| Formula | Space group | Case | Theory | Energy relative to the unstrained cell [meV/atom] | Mean in-plane stress, positive in tension [GPa] |
|---|---|---|---|---|---|
| tetragonal ordered Hf0.5Zr0.25Ti0.25O2 | I-4 | (100) in-plane biaxial strain of -1.2% | PBEsol | 3.526 | -4.838 |
| rhombohedral elemental antimony | R-3m | (0001) plane strained biaxially by +3.6%, remaining dimensions unchanged | PET-OMat-S (machine-learned potential) | 25.34 | 3.148 |